Crystal  System  Functional  Remark  Quadrupole coupling C_Q of ¹¹⁵In [MHz]
amorphous indium-zinc oxide (2:1 In:Zn)  In atom (bonded to 5 O; 2.53 Å from the defect) at an O vacancy (charge +2; the missing O was bonded to 3 In; nearest metals In at 2.1 Å, In at 2.5 Å, In at 2.8 Å, Zn at 3.0 Å and Zn at 3.3 Å)  LAK on r2SCAN geometries  such values missed their lab check, which had only other elements; a learned potential made the glass; includes a lasting rearrangement of the glass  159